Computed values

Au₂GaAlO₄ (space group P3̄m1), carriers: holes | PBEsol, with the gap widened to HSE06's | electronic dielectric constant with a scissor shift to the HSE06 band gap 7.0 | static dielectric constant with the band gap corrected to the HSE06 value 11.6
TbBiO₃ (space group R3c) | PBEsol, with the gap widened to HSE06's (remark: 4f levels left out) | electronic dielectric constant with a scissor shift to the HSE06 band gap 4.4 | static dielectric constant with the band gap corrected to the HSE06 value 14.9
CdZn₃Te₄ (space group I4̄2m), carriers: electrons | PBEsol, with the gap widened to HSE06's | electronic dielectric constant with a scissor shift to the HSE06 band gap 7.5 | static dielectric constant with the band gap corrected to the HSE06 value 10.3
SrZnOTe (space group P3m1), carriers: holes | PBEsol, with the gap widened to HSE06's | electronic dielectric constant with a scissor shift to the HSE06 band gap 5.7 | static dielectric constant with the band gap corrected to the HSE06 value 13.4
LiHoSe₂ (space group R3̄m), carriers: electrons | PBEsol, with the gap widened to HSE06's (remark: 4f levels left out) | electronic dielectric constant with a scissor shift to the HSE06 band gap 6.2 | static dielectric constant with the band gap corrected to the HSE06 value 20.3
WTeSe (space group R3m), carriers: electrons | PBEsol, with the gap widened to HSE06's | electronic dielectric constant with a scissor shift to the HSE06 band gap 12.6 | static dielectric constant with the band gap corrected to the HSE06 value 13.2
RuSi2 (space group Cmce) | PBEsol, with the gap widened to HSE06's | electronic dielectric constant with a scissor shift to the HSE06 band gap 16.8 | static dielectric constant with the band gap corrected to the HSE06 value 34.1
Ca₃Mg₂Cu₂As₄ (space group P3̄m1), carriers: electrons | PBEsol, with the gap widened to HSE06's | electronic dielectric constant with a scissor shift to the HSE06 band gap 12.6 | static dielectric constant with the band gap corrected to the HSE06 value 21.2